DFT results

hexagonal Nb3AsS3 [P6_3/m]; r²SCAN; formation energy -1.1 eV/atom
cubic hafnium copper carbide Hf27CuC26 [Fm-3m], spin-unpolarized; r²SCAN; formation energy -1.0 eV/atom
TiCoZn2 [F-43m]; r²SCAN; formation energy -0.2 eV/atom
breithauptite (NiSb); r²SCAN; formation energy -0.3 eV/atom [experiment: formation enthalpy = -20 kcal/mol (298 K)]